DFT results

Heusler FeCo2Ge, +2% biaxial strain in the (001) plane, other dimensions held
functional: mBEEF
calculated band gap: 0.00 eV

orthorhombic AlGeNO2 (space group Imma), on the lattice of ScGeNO2
functional: r²SCAN+rVV10
calculated band gap: 0.00 eV

TaCr2CN2 (space group P3m1)
functional: DFT (LDA)
calculated band gap: 0.00 eV

cubic TaCo4Cu (space group F-43m)
functional: PBEsol+DMFT
calculated band gap: 0.00 eV